compound	case	method	shortest H···N hydrogen-bond distance (surface O-H donor) [angstrom]	largest-magnitude change in N-H bond length on adsorption (signed) [angstrom]	largest-magnitude change in C-N bond length on adsorption (signed) [angstrom]
Me2NNH2 adsorbed on α-cristobalite SiO2(101) with 4.9 single silanols per nm²	intact molecule, surface coverage 0.61 nm^-2	r2SCAN+rVV10	1.72	0.011	0.010